Calculated properties

r²SCAN predicts that an O atom (bonded to 2 In and 1 Ga; to 1 In and 2 Ga without the defect; 3.38 Å from the defect) at interstitial H (charge -1; as a hydroxyl; nearest metals Ga at 2.3 Å, In at 2.4 Å, Ga at 2.4 Å, Ga at 2.6 Å and In at 3.0 Å) in amorphous-phase InGaZnO4 (remark: such values missed their lab check; a learned potential made the glass; metals trap two of the electrons, and in HSE06 such forms are almost never as stable as charge +1; includes a lasting rearrangement of the glass; the sign means little, as η is near 1) has a ¹⁷O C_Q of 5.18 MHz and an EFG tensor asymmetry of 0.91.